First-principles data

A neutral F vacancy (next to 1 Cr) in Na2NiCrF7 (space group Imma) (44-atom cell) was studied in PBEsol+DMFT (remark: not the ground state), where its largest long-lived d-shell local moment in the paramagnetic state equals 3.909 μ_B and its max. instantaneous d moment equals 3.945 μ_B.